AlN(0001) with θ(NH2) = 0.75 and θ(NH3) = 0.25 per top-layer Al atom, dicarbonyl(methylcyclopentadienyl)(nitrosyl)molybdenum adsorbed, slab cell with a surface area of 1.00 nm² by HSE06-D3(BJ)//r2SCAN+rVV10 (remark: not checked against measurements; the polar slab has an unscreened field) -> molecular ΔE_ads (negative for binding) -0.74 eV
substitutional Sn on the Se site in freestanding 1T-PtSe2 monolayer by r2SCAN+rVV10 + spin-orbit coupling (remark: such values missed their lab check) -> (0/+) defect level above the top of the valence band 0.04 eV, (0/+) defect level below the bottom of the conduction band 1.35 eV, ε(+1/0) vs. vacuum -5.71 eV, (−/0) defect level above the top of the valence band 0.84 eV, (−/0) defect level below the bottom of the conduction band 0.55 eV, ε(0/-1) vs. vacuum -4.91 eV